Calculated properties

Formula & Symmetry & Case & Functional & Remark & Result \\
\hline
monoclinic MoZnSr$_2$O$_6$ & P2$_1$/c & carriers: electrons & hybrid DFT (HSE06) & - & smallest vertical energy difference, up to 5 eV, between the electron band and the next band near the conduction band edge in HSE06 0.00 eV \\
orthorhombic Ga$_2$InN$_3$ & Cmc2$_1$ & - & hybrid DFT (HSE06) & - & smallest vertical energy difference, up to 5 eV, between the electron band and the next band near the conduction band edge in HSE06 2.66 eV \\
CaTaO2N & Pmc21 & - & hybrid DFT (HSE06) & - & smallest vertical energy difference, up to 5 eV, between the electron band and the next band near the conduction band edge in HSE06 0.16 eV \\
orthorhombic InZnAgSe$_3$ & C222$_1$ & carriers: both & hybrid DFT (HSE06) & - & smallest vertical energy difference, up to 5 eV, between the electron band and the next band near the conduction band edge in HSE06 2.14 eV; smallest principal hole effective mass (HSE06) 0.52 m₀; largest principal hole effective mass (HSE06) 0.86 m₀; assured HSE06 hole DOS effective mass 0.61 m₀; p-type Fermi surface complexity factor calculated with the HSE06 hybrid functional 0.9; assured p-type complexity factor at the HSE06 level 0.9 \\
SrCdO2 & Pnma & carriers: electrons & hybrid DFT (HSE06) & - & smallest vertical energy difference, up to 5 eV, between the electron band and the next band near the conduction band edge in HSE06 1.49 eV \\
orthorhombic Sn$_2$MgO$_5$ & Cmcm & - & hybrid DFT (HSE06) & - & smallest vertical energy difference, up to 5 eV, between the electron band and the next band near the conduction band edge in HSE06 2.06 eV \\
orthorhombic perovskite GaYO$_3$ & - & - & hybrid DFT (HSE06) & - & smallest vertical energy difference, up to 5 eV, between the electron band and the next band near the conduction band edge in HSE06 1.85 eV \\
BaSi2O5 & Cmce & - & hybrid DFT (HSE06) & - & smallest vertical energy difference, up to 5 eV, between the electron band and the next band near the conduction band edge in HSE06 0.50 eV \\
monoclinic PrIO$_5$ & C2/c & carriers: electrons & hybrid DFT (HSE06) & without spin-orbit coupling & smallest vertical energy difference, up to 5 eV, between the electron band and the next band near the conduction band edge in HSE06 1.92 eV \\
monoclinic Ti$_2$Ga$_2$O$_7$ & P2$_1$/c & - & hybrid DFT (HSE06) & - & smallest vertical energy difference, up to 5 eV, between the electron band and the next band near the conduction band edge in HSE06 0.04 eV \\
rhombohedral WIn$_6$O$_{12}$ & R-3 & - & hybrid DFT (HSE06) & - & smallest vertical energy difference, up to 5 eV, between the electron band and the next band near the conduction band edge in HSE06 0.85 eV \\
trigonal CaAs$_2$O$_6$ & P-31m & - & hybrid DFT (HSE06) & - & smallest vertical energy difference, up to 5 eV, between the electron band and the next band near the conduction band edge in HSE06 1.87 eV \\
orthorhombic BaSiN$_2$ & Cmce & - & hybrid DFT (HSE06) & - & smallest vertical energy difference, up to 5 eV, between the electron band and the next band near the conduction band edge in HSE06 0.01 eV \\
cubic Mg$_2$BiO$_4$ & Fd-3m & - & hybrid DFT (HSE06) & without spin-orbit coupling & smallest vertical energy difference, up to 5 eV, between the electron band and the next band near the conduction band edge in HSE06 0.19 eV \\
tetragonal ZrMgN$_2$ & I4$_1$/amd & - & hybrid DFT (HSE06) & - & smallest vertical energy difference, up to 5 eV, between the electron band and the next band near the conduction band edge in HSE06 2.11 eV \\
orthorhombic Al$_2$InN$_3$ & Cmc2$_1$ & - & hybrid DFT (HSE06) & - & smallest vertical energy difference, up to 5 eV, between the electron band and the next band near the conduction band edge in HSE06 2.37 eV \\
monoclinic LaCO & C2/m & - & hybrid DFT (HSE06) & - & smallest vertical energy difference, up to 5 eV, between the electron band and the next band near the conduction band edge in HSE06 0.81 eV \\
Cu2MgSnTe4 & I-42m & carriers: electrons & hybrid DFT (HSE06) & - & smallest vertical energy difference, up to 5 eV, between the electron band and the next band near the conduction band edge in HSE06 1.23 eV \\
mullite-type Al$_4$Bi$_2$O$_9$ & - & - & hybrid DFT (HSE06) & - & smallest vertical energy difference, up to 5 eV, between the electron band and the next band near the conduction band edge in HSE06 0.56 eV \\